DFT results

* CsMgAlTe3 in C2/c, Li on Mg's site: the study of a defect (r2SCAN+rVV10, against HSE06's band edges, with one trapped carrier's self-interaction removed) defect's formation energy in mid-gap, under the growth that favours it 0.21 eV